formula	space group	case	method	remark	ω<sub>max</sub>(Γ) [cm-1]
intermetallic MgPd	Pm-3m	on the lattice of MgAu	EAM (force field)	without LO-TO splitting	247